Relaxed structures from a DFT study of SiMe3Cl adsorbed on Si(100)-(2×1), with one Br on each dimer atom

They can include metastable forms and reference structures, such as a clean host or a free molecule. Learned potentials proposed many of the starting structures, and made any amorphous part.

A slab (Br8C3ClH25Si57), relaxed in r2SCAN+rVV10 with the first 32 atoms held:
94
Lattice="10.8715 0 0 0 10.8715 0 0 0 32" pbc="T T F"
H 0.806 0.806 5.004
H 6.24 0.804 5
H 1.912 1.912 5.004
H 7.349 1.914 5
H 3.524 3.524 5.004
H 8.958 3.522 5
H 4.63 4.63 5.004
H 10.067 4.632 5
H 0.804 6.24 5
H 6.242 6.242 5.004
H 1.914 7.349 5
H 7.348 7.348 5.004
H 3.522 8.958 5
H 8.959 8.959 5.004
H 4.632 10.067 5
H 10.066 10.066 5.004
Si 0 0 5.927
Si 5.436 0 5.927
Si 2.718 2.718 5.927
Si 8.154 2.718 5.927
Si 0 5.436 5.927
Si 5.436 5.436 5.927
Si 2.718 8.154 5.927
Si 8.154 8.154 5.927
Si 4.077 1.359 7.286
Si 9.513 1.359 7.286
Si 1.359 4.077 7.286
Si 6.795 4.077 7.286
Si 4.077 6.795 7.286
Si 9.513 6.795 7.286
Si 1.359 9.513 7.286
Si 6.795 9.513 7.286
Si 8.132 0.022 8.643
Si 5.458 2.696 8.642
Si 10.85 2.74 8.643
Si 8.175 5.414 8.642
Si 2.696 5.458 8.643
Si 0.022 8.133 8.642
Si 5.414 8.176 8.644
Si 2.74 10.85 8.641
Si 1.358 1.356 9.921
Si 4.077 4.076 9.921
Si 6.796 6.795 9.922
Si 9.512 9.512 9.922
Si 6.795 1.36 10.078
Si 9.511 4.078 10.078
Si 1.358 6.796 10.077
Si 4.077 9.515 10.077
Si -0.001 -0.001 11.245
Si 2.718 2.715 11.239
Si 5.437 5.435 11.242
Si 8.155 8.153 11.245
Si 5.435 0.002 11.476
Si 8.152 2.719 11.476
Si 10.869 5.438 11.473
Si 2.716 8.158 11.474
Si 9.578 1.295 12.725
Si 4.011 1.427 12.727
Si 1.422 4.01 12.713
Si 6.728 4.143 12.728
Si 4.142 6.733 12.717
Si 9.449 6.862 12.73
Si 6.862 9.449 12.723
Si 1.292 9.58 12.729
Si 2.211 0.51 13.934
Si 0.503 2.218 13.935
Si 4.924 3.231 13.935
Si 3.215 4.937 13.918
Si 7.649 5.941 13.937
Si 5.941 7.648 13.925
Si 10.367 8.66 13.944
Si 8.658 10.369 13.935
Br 8.125 0.021 16.028
Br 5.42 2.739 16.046
Br 10.855 2.734 16.03
Br 2.642 5.437 16.003
Br 8.152 5.436 16.041
Br 0.006 8.144 16.044
Br 5.414 8.158 16.025
Br 2.724 10.864 16.032
H 2.841 8.187 17.696
H 4.738 5.694 18.138
C 2.961 8.412 18.758
H 3.808 9.096 18.864
H 2.062 8.932 19.095
C 4.768 5.945 19.199
Cl 1.593 5.625 19.377
H 5.656 6.561 19.371
Si 3.241 6.858 19.739
H 4.886 5.019 19.764
C 3.273 7.201 21.565
H 4.113 7.854 21.815
H 2.355 7.692 21.891
H 3.383 6.277 22.136

A slab (Br8C3ClH25Si57), relaxed in r2SCAN+rVV10 with the first 32 atoms held:
94
Lattice="10.8715 0 0 0 10.8715 0 0 0 32" pbc="T T F"
H 0.806 0.806 5.004
H 6.24 0.804 5
H 1.912 1.912 5.004
H 7.349 1.914 5
H 3.524 3.524 5.004
H 8.958 3.522 5
H 4.63 4.63 5.004
H 10.067 4.632 5
H 0.804 6.24 5
H 6.242 6.242 5.004
H 1.914 7.349 5
H 7.348 7.348 5.004
H 3.522 8.958 5
H 8.959 8.959 5.004
H 4.632 10.067 5
H 10.066 10.066 5.004
Si 0 0 5.927
Si 5.436 0 5.927
Si 2.718 2.718 5.927
Si 8.154 2.718 5.927
Si 0 5.436 5.927
Si 5.436 5.436 5.927
Si 2.718 8.154 5.927
Si 8.154 8.154 5.927
Si 4.077 1.359 7.286
Si 9.513 1.359 7.286
Si 1.359 4.077 7.286
Si 6.795 4.077 7.286
Si 4.077 6.795 7.286
Si 9.513 6.795 7.286
Si 1.359 9.513 7.286
Si 6.795 9.513 7.286
Si 8.132 0.022 8.643
Si 5.458 2.696 8.642
Si 10.85 2.74 8.644
Si 8.176 5.414 8.642
Si 2.696 5.458 8.643
Si 0.022 8.133 8.643
Si 5.415 8.176 8.644
Si 2.74 10.849 8.641
Si 1.359 1.356 9.921
Si 4.077 4.077 9.921
Si 6.797 6.794 9.922
Si 9.512 9.512 9.923
Si 6.795 1.359 10.078
Si 9.511 4.078 10.078
Si 1.359 6.796 10.077
Si 4.077 9.515 10.077
Si 2.719 2.715 11.239
Si 5.438 5.435 11.242
Si 8.155 8.152 11.246
Si 0 10.87 11.245
Si 5.436 0.002 11.476
Si 8.154 2.718 11.476
Si 10.87 5.438 11.473
Si 2.717 8.158 11.474
Si 9.58 1.295 12.725
Si 4.013 1.428 12.726
Si 1.424 4.009 12.713
Si 6.73 4.143 12.727
Si 4.145 6.733 12.717
Si 9.451 6.863 12.73
Si 6.862 9.448 12.724
Si 1.293 9.579 12.729
Si 2.214 0.509 13.932
Si 0.506 2.217 13.935
Si 4.925 3.232 13.935
Si 3.216 4.937 13.917
Si 7.653 5.939 13.936
Si 5.944 7.646 13.929
Si 10.368 8.661 13.946
Si 8.658 10.37 13.934
Br 8.119 0.025 16.025
Br 5.42 2.744 16.048
Br 10.862 2.727 16.034
Br 2.637 5.444 15.998
Br 8.167 5.429 16.036
Br 0.003 8.149 16.048
Br 5.42 8.145 16.032
Br 2.734 10.86 16.028
H 2.853 8.228 17.716
H 4.62 5.693 18.229
C 2.92 8.447 18.784
H 3.788 9.093 18.942
H 2.025 9.004 19.068
Cl 1.399 5.718 19.307
C 4.593 5.91 19.299
H 5.492 6.48 19.547
H 4.635 4.962 19.837
Si 3.076 6.878 19.767
C 3.014 7.203 21.597
H 2.11 7.751 21.866
H 3.877 7.796 21.91
H 3.022 6.269 22.162

A slab (Br8C3ClH25Si57), relaxed in r2SCAN+rVV10 with the first 32 atoms held:
94
Lattice="10.8715 0 0 0 10.8715 0 0 0 32" pbc="T T F"
H 0.806 0.806 5.004
H 6.24 0.804 5
H 1.912 1.912 5.004
H 7.349 1.914 5
H 3.524 3.524 5.004
H 8.958 3.522 5
H 4.63 4.63 5.004
H 10.067 4.632 5
H 0.804 6.24 5
H 6.242 6.242 5.004
H 1.914 7.349 5
H 7.348 7.348 5.004
H 3.522 8.958 5
H 8.959 8.959 5.004
H 4.632 10.067 5
H 10.066 10.066 5.004
Si 0 0 5.927
Si 5.436 0 5.927
Si 2.718 2.718 5.927
Si 8.154 2.718 5.927
Si 0 5.436 5.927
Si 5.436 5.436 5.927
Si 2.718 8.154 5.927
Si 8.154 8.154 5.927
Si 4.077 1.359 7.286
Si 9.513 1.359 7.286
Si 1.359 4.077 7.286
Si 6.795 4.077 7.286
Si 4.077 6.795 7.286
Si 9.513 6.795 7.286
Si 1.359 9.513 7.286
Si 6.795 9.513 7.286
Si 8.132 0.022 8.643
Si 5.458 2.696 8.641
Si 10.85 2.74 8.643
Si 8.175 5.415 8.643
Si 2.696 5.458 8.643
Si 0.022 8.132 8.641
Si 5.415 8.175 8.644
Si 2.74 10.85 8.643
Si 1.36 1.359 9.921
Si 4.08 4.078 9.92
Si 6.795 6.795 9.925
Si 9.511 9.51 9.92
Si 6.794 1.36 10.077
Si 9.512 4.078 10.078
Si 1.359 6.796 10.077
Si 4.077 9.513 10.079
Si 2.722 2.719 11.238
Si 5.436 5.435 11.247
Si 8.155 8.154 11.248
Si -0.001 10.869 11.238
Si 5.436 0 11.476
Si 8.15 2.72 11.474
Si 10.87 5.439 11.474
Si 2.718 8.153 11.476
Si 9.576 1.291 12.714
Si 4.012 1.427 12.723
Si 1.427 4.014 12.714
Si 6.729 4.143 12.731
Si 4.141 6.729 12.728
Si 9.447 6.861 12.731
Si 6.861 9.449 12.728
Si 1.291 9.578 12.723
Si 2.207 0.511 13.923
Si 0.499 2.219 13.915
Si 4.929 3.224 13.938
Si 3.219 4.931 13.936
Si 7.649 5.941 13.944
Si 5.94 7.65 13.936
Si 10.367 8.661 13.938
Si 8.659 10.371 13.935
Br 8.157 0.027 16.035
Br 5.433 2.708 16.04
Br 10.832 2.769 15.995
Br 2.694 5.437 16.035
Br 8.16 5.429 16.043
Br 0.008 8.155 16.04
Br 5.419 8.173 16.032
Br 2.718 10.867 16.026
H 0.128 0.4 17.947
H 2.423 2.603 17.912
C 0.294 0.302 19.02
C 2.538 2.436 18.984
H 3.317 1.68 19.123
H 1.007 10.359 19.175
H 2.887 3.366 19.436
Cl 10.397 3.371 19.418
H 10.221 0.015 19.486
Si 0.947 1.876 19.765
C 1.119 1.723 21.61
H 1.854 0.953 21.86
H 0.17 1.445 22.072
H 1.45 2.663 22.054

A slab (Br8C3ClH25Si57), relaxed in r2SCAN+rVV10 with the first 32 atoms held:
94
Lattice="10.8715 0 0 0 10.8715 0 0 0 32" pbc="T T F"
H 0.806 0.806 5.004
H 6.24 0.804 5
H 1.912 1.912 5.004
H 7.349 1.914 5
H 3.524 3.524 5.004
H 8.958 3.522 5
H 4.63 4.63 5.004
H 10.067 4.632 5
H 0.804 6.24 5
H 6.242 6.242 5.004
H 1.914 7.349 5
H 7.348 7.348 5.004
H 3.522 8.958 5
H 8.959 8.959 5.004
H 4.632 10.067 5
H 10.066 10.066 5.004
Si 0 0 5.927
Si 5.436 0 5.927
Si 2.718 2.718 5.927
Si 8.154 2.718 5.927
Si 0 5.436 5.927
Si 5.436 5.436 5.927
Si 2.718 8.154 5.927
Si 8.154 8.154 5.927
Si 4.077 1.359 7.286
Si 9.513 1.359 7.286
Si 1.359 4.077 7.286
Si 6.795 4.077 7.286
Si 4.077 6.795 7.286
Si 9.513 6.795 7.286
Si 1.359 9.513 7.286
Si 6.795 9.513 7.286
Si 8.132 0.022 8.642
Si 5.458 2.696 8.642
Si 10.851 2.739 8.643
Si 8.175 5.415 8.643
Si 2.696 5.458 8.642
Si 0.022 8.132 8.642
Si 5.414 8.176 8.643
Si 2.74 10.85 8.643
Si 1.36 1.359 9.923
Si 4.077 4.077 9.92
Si 6.794 6.796 9.923
Si 9.513 9.513 9.92
Si 6.795 1.359 10.076
Si 9.513 4.077 10.078
Si 1.36 6.795 10.076
Si 4.077 9.513 10.079
Si 2.72 2.718 11.243
Si 5.433 5.436 11.243
Si 8.153 8.158 11.243
Si 0 10.87 11.243
Si 5.437 0.002 11.476
Si 8.154 2.717 11.473
Si 0.002 5.436 11.473
Si 2.717 8.153 11.476
Si 9.578 1.292 12.723
Si 4.013 1.426 12.727
Si 1.427 4.012 12.723
Si 6.726 4.14 12.72
Si 4.14 6.729 12.727
Si 9.45 6.864 12.72
Si 6.862 9.45 12.727
Si 1.292 9.577 12.727
Si 2.215 0.503 13.932
Si 0.508 2.211 13.925
Si 4.931 3.225 13.939
Si 3.221 4.932 13.94
Si 7.646 5.944 13.914
Si 5.939 7.651 13.932
Si 10.365 8.659 13.939
Si 8.658 10.37 13.94
Br 8.149 0.027 16.037
Br 5.455 2.714 16.038
Br 10.863 2.726 16.022
Br 2.692 5.441 16.036
Br 8.164 5.427 16.013
Br 0.005 8.136 16.038
Br 5.435 8.154 16.036
Br 2.73 10.861 16.03
H 10.575 5.356 17.849
H 8.263 3.069 17.888
H 9.355 2.058 18.843
H 0.72 4.269 18.805
C 8.605 2.85 18.903
C 10.809 5.028 18.866
H 7.641 6.034 18.954
H 0.342 5.883 19.412
H 7.755 2.464 19.471
Si 9.296 4.37 19.73
C 7.998 5.687 19.927
H 7.14 5.308 20.485
H 8.397 6.548 20.466
Cl 9.895 3.796 21.637
